First-principles data

Calculations on Rh9Ta2Ti (P-3m1) with optB88-vdW (remark: doubtful: it includes the strain energy of another functional's geometry) yield a formation energy from the elements of -0.62 eV atom⁻¹.
With rVV10, we obtain for Y2In2Se5S (Cm) a formation energy from the elements of -1.19 eV atom⁻¹.
Calculations on AgBO2 (C2/c) with RPA@r²SCAN yield a formation energy from the elements of -1.63 eV atom⁻¹.
Calculations on eitelite C2MgNa2O6 with DFT-r2SCAN yield a formation energy from the elements of -2.08 eV atom⁻¹.